| Formula | Space group | Case | Theory | Remark | Result |
|---|---|---|---|---|---|
| clean Pd(111) | - | ordered monolayer of the phosphonic acid C18H39O3P (R-PO(OH)2 → RPO3H* + ½ H2, R = octadecyl), coverage 3.81 molecules nm⁻², 1 per surface cell | rev-vdW-DF2 | this kind of calculation missed its lab check; r2SCAN+rVV10's magnetism here may be an artefact; such changes were mostly too negative | coating-induced work function change -1.21 eV |
| bare 2×2 adatom–rest-atom reconstructed (111) face of Si | - | surface Si atom (bonded to 3 Si, and to Ga of the adsorbate; 1.1 Å below the adsorbate-free surface's top heavy atom) beside reacted GaMe3 (split into C2H6Ga (on Si) and CH3 (on Si)), surface concentration Γ = 0.65 nm⁻² | r2SCAN on r2SCAN+rVV10 geometries | the real surface's full reconstruction is left out; other products may be lower | initial-state Bader charge of Si (no core hole) 0.06 e; Si Bader charge (core-hole state, incl. hole charge) -1.41 e |
| β-Si₃N₄ (10-10) surface without adsorbates | - | C atom (in C6H6N; bonded to N and 2 C) of reacted aniline (split into C6H6N (on Si) and H (on N)), surface concentration Γ = 0.76 nm⁻² | r2SCAN ΔSCF on r2SCAN+rVV10 geometries | its lab check passed, but had no case like this; other products may be lower; less sure, as electrons probably drifted into a level that the hole pulls down | C 1s BE (vs. E_vac of the adsorbate-free surface, one-point calibration to experiment) 292.31 eV |
| a-In-Ga-O (cation ratio In:Ga = 1:2) | - | In atom (bonded to 6 O; 3.96 Å from the defect) at an O vacancy holding one H (charge +1; as H on metal; the missing O was bonded to 3 Ga; nearest metals Ga at 1.9 Å, Ga at 2.3 Å, Ga at 2.7 Å, Ga at 2.9 Å and Ga at 2.9 Å) | r²SCAN | such values missed their lab check, which had only other elements; a learned potential made the glass | ¹¹⁵In nuclear quadrupole coupling constant (C_Q) 153 MHz; EFG asymmetry parameter η 0.14 |
| 6-atom Mg cluster on hydroxylated α-Al₂O₃(0001), with 15.3 bridging OH per nm² | - | most stable isomer not lying flat on the surface | r2SCAN+rVV10 | - | smallest Mg-Mg separation within the cluster 2.97 Å; shortest interatomic distance to O in the surface 2.07 Å; cluster charge by Bader (QTAIM) partitioning 0.53 e; cluster-projected net spin moment, Hirshfeld scheme 0.1 μB; metal–support adhesion energy of the whole cluster, with the free cluster held in its adsorbed shape (positive if bound) 2.55 eV |
| gaseous C2H5F | - | name: fluoroethane | binary-encounter-Bethe (BEB) theory on G0W0 levels//ωB97X-D3(BJ) | this method missed its lab check | total electron-impact ionization cross section at the peak 6.69 Å² |
| Al₂Sc intermetallic | Fd-3m | freestanding 1.83-nm-thick (100)-oriented thin film, 19-layer slab, both surfaces Al-terminated, T = 300 K, transport along the higher-conductance in-plane <110> direction | RPBE on rescaled r2SCAN geometries | not checked against measurements | ballistic Landauer conductance per unit width at μ − E_F = -0.2 eV 9.46 G₀/nm; ballistic Landauer conductance per unit width at μ − E_F = -0.1 eV 9.20 G₀/nm; ballistic Landauer conductance per unit width at μ − E_F = +0.1 eV 8.07 G₀/nm; ballistic Landauer conductance per unit width at μ − E_F = +0.2 eV 7.90 G₀/nm |
| Au_6 on clean InP(110) | - | lowest-lying isomer found, unreacted with the support | rev-vdW-DF2 | the same calculation in r2SCAN+rVV10 missed its lab check; rests on an intact structure that is metastable against reacting with the surface; the flat form isn't level | energy released per atom when isolated adatoms aggregate into the cluster (positive if exothermic) 0.55 eV; formation energy per atom relative to the bulk metal 0.46 eV; average binding energy per atom of the supported cluster, free-atom reference (positive = bound) 2.91 eV; binding energy relative to separate adsorbed clusters of 4 and 2 atoms (positive if bound) 0.26 eV; binding energy relative to separate adsorbed clusters of 3 and 3 atoms (positive if bound) 0.36 eV |
| saddle-point configuration for an inward F hop at the Rh(100) surface | - | 10.4 F/nm² (6/cell), weakest-bound adatom, surface ↔ subsurface (≤ 2.15 Å deep), most stable site of each, rest on the surface | rev-vdW-DF2 | the saddle leads to a state with another adatom moved | z(F) − z(top atoms of clean surface) -0.10 Å; shortest F–Rh distance 2.06 Å; distance d(F–F) to the nearest F 2.40 Å; distance d_F–F to the nearest neighbouring F of the overlayer 2.40 Å; Bader charge on F -0.64 e |
| amorphous In-Zn oxide (In:Zn = 2:1) | - | In atom (bonded to 6 O; 2.81 Å from the defect) at an O vacancy holding two H (charge 0; as two H on metals; the missing O was bonded to 4 In; nearest metals In at 1.9 Å, In at 2.1 Å, In at 2.4 Å, In at 2.6 Å and In at 3.4 Å) | r²SCAN | such values missed their lab check, which had only other elements; a learned potential made the glass | ¹¹⁵In nuclear quadrupole coupling constant (C_Q) 135 MHz; EFG asymmetry parameter η 0.86 |
| amorphous In-Ga-Zn oxide (In:Ga:Zn = 10:1:1) | - | Zn atom (bonded to 4 O; to 5 O without the defect; 2.93 Å from the defect) at an O vacancy (charge +2; the missing O was bonded to 2 In and 1 Ga; nearest metals Ga at 1.3 Å, In at 2.4 Å, In at 2.5 Å, Zn at 2.9 Å and In at 3.3 Å) | LAK on r2SCAN geometries | such values missed their lab check; a learned potential made the glass; includes a lasting rearrangement of the glass | ⁶⁷Zn C_Q 15.6 MHz |
| atomic H adsorbed on Al/Rh-terminated RhAl(110) precovered with 4.0 Al(CH3) per nm² | - | 1.01 nm² cell | rev-vdW-DF2 | - | q_ads (Bader) -0.36 e; ΔΦ (after minus before adsorption) -0.01 eV; wavenumber of the stiffest harmonic adsorbate mode 1066 cm⁻¹ |
| initially clean, unterminated 4H-SiC(11-20) after adsorbing 7.5 nm⁻² of I | - | 1.07 nm² surface cell | RPBE//r2SCAN+rVV10 | r2SCAN+rVV10 missed its lab check on level shifts | E_vac(modified) − E_vac(unmodified), each relative to the potential deep in the slab -0.25 eV |
| Si segregated to the coincidence interface between Cu(111) and Al-terminated wurtzite AlN(0001) | - | area per solute 0.72 nm², supercell with 13:9 surface cells, rotation angle 13.9°, in-plane strains in AlN of -2.2% and -2.2% | r²SCAN | this method missed its lab check; an idealized interface, with no sites tried inside the AlN; the conductor would break within itself first | Rice-Wang change in cleavage work per impurity atom (negative when embrittling), impurity left on the Cu side of the cleaved interface -0.14 eV; change in work of separation per unit area (solute on the Cu fracture surface) -0.03 J m⁻² |
| w-ZnS:Ca with Ca at 8.33% of cation sites | - | fully relaxed Zn₄₄Ca₄S₄₈ supercell, one special quasi-random structure | r2SCAN+rVV10 | - | average Bader charge of Zn 0.97 e; average Bader charge of Ca 1.50 e; average Bader charge of S -1.01 e |
| hydroxylated monoclinic ZrO2(-111), with 2.3 terminal OH, 2.3 bridging OH and 2.3 H2O per nm² | - | recoil ejection of H2O from the surface, H₂O launched as a whole along the outward normal, its O having 1 bond to surface Zr and lying 0.23 Å below the outermost atom, 1.33 nm² surface cell, T = 0 K | PBEsol on r2SCAN geometries | not checked against measurements | single-point removal energy of neutral H₂O with no geometry optimization 1.56 eV |
| the first intermediate in the aqueous cleavage of the Si-N bond of SiF3-NHSi(NH2)3 (a cluster model of silicon nitride) by OH⁻ | - | 3 further explicit waters, etchant at 1 mol/L, associative path; at this point: adduct | B3LYP-D4/C-PCM | - | length of the Si–N bond to the leaving group 1.725 Å; d(Si–O) of the new bond 1.685 Å; new bond–leaving group bond angle 123 deg |
| solid Zn2(C9H18NO)2(Et)2 (C9H18NO has SMILES CC1(C)CCCC(C)(C)N1[O-]) | - | molecular crystal, s.g. P-1, 1 formula unit per primitive cell, crystallographic disorder resolved into an ordered model | rev-vdW-DF2 | - | density ρ 1.342 g/cc; wavenumber of the softest optical mode at Γ 25 cm⁻¹ |
| B1 PbSe | - | Er incorporated on the Pb sublattice | DD-RSH-CAM | - | nearest-neighbor Er-Se distance (charge state +1) 2.88 Å; Er off-site displacement, q = +1 0.00 Å |
| SnO₂ glass | - | one triplet O2 molecule, at one cell's bottleneck, in a ring of 5 Sn and 5 O atoms, centred 1.66 Å from the nearest atom of the undisturbed glass, closest contact O to O 2.20 Å, at the transition state | r2SCAN+rVV10 | a learned potential made the glass; bonds of the glass change; the search can miss sites where the gas takes an electron or reacts; one of the path's saddles is unconfirmed, so the barrier may be too low | ω_harm of the guest (highest mode, fixed host) 1370 cm⁻¹; 2nd highest harmonic frequency of the guest (host atoms fixed) 350 cm⁻¹; 3rd highest harmonic frequency of the guest (host atoms fixed) 290 cm⁻¹; ω_harm of the guest (4th highest mode, fixed host) 240 cm⁻¹; ω_harm of the guest (5th highest mode, fixed host) 130 cm⁻¹ |
| amorphous In-Ga-Zn oxide (In:Ga:Zn = 2:1:3) | - | O atom (neighbours Ga at 1.84 Å (which has 4 O), In at 2.11 Å (5 O), In at 2.17 Å (5 O); 2.37 Å from the defect) at an O vacancy holding one H (charge +1; as H on metal; the missing O was bonded to 1 In, 1 Ga and 2 Zn; nearest metals Zn at 1.8 Å, Zn at 1.9 Å, In at 2.2 Å, Ga at 2.3 Å and Zn at 3.4 Å) | r2SCAN ΔSCF | not checked against measurements; a learned potential made the glass; without the cell's charged background, about 0.2 eV higher per unit of positive charge | oxygen 1s core-level binding energy minus its mean value in the film without defects 0.37 eV |
| amorphous In-Ga oxide (In:Ga = 3:1) | - | O atom (bonded to 2 In and 1 Ga; 2.39 Å from the defect) at interstitial H (charge -1; as H on metal; nearest metals In at 1.8 Å, Ga at 2.1 Å, In at 2.7 Å, In at 2.9 Å and In at 3.3 Å) | r²SCAN | not checked against measurements; a learned potential made the glass; usually not the lowest form at this charge; without the cell's charged background, about 0.2 eV higher per unit of positive charge; with the core hole its sign may differ | O 1s XPS binding energy shift (initial-state approximation) referenced to the mean of all O sites in the defect-free film -0.29 eV; initial-state contribution to the O 1s binding energy shift, referenced to the same atom with no defect present -0.34 eV |
| argutite (GeO₂) | - | Cd incorporated on the Ge sublattice, using elemental reference phases for the atomic chemical potentials | HSE06 | not checked against measurements | E_form (E_F at midgap) 5.82 eV; energetically most favorable charge state, Fermi level halfway between VBM and CBM -2 e; energy of formation for net charge 0 with the electron chemical potential at the VBM 7.44 eV; energy of formation for net charge -1 with the electron chemical potential at the VBM 8.15 eV; energy of formation for net charge -2 with the electron chemical potential at the VBM 9.60 eV |
| cubic Sc₂O₃ | - | vacant Sc site, Sc site with 6 O ligands, mean bond length 2.12 Å, net spin moment 1 μB when the charge is -2 and 0 μB when it is -3 | r²SCAN | one charge is never the lowest (negative U); from an extrapolated curve; such barriers missed their lab check, and real ones can be far lower | Marcus-theory energy barrier to electron capture, initial charge -2 2.23 eV; classical h⁺ capture barrier (CCD curve crossing, q_initial = -3) 0.00 eV; Marcus activation energy for hole capture by the defect in charge state -3 0.00 eV |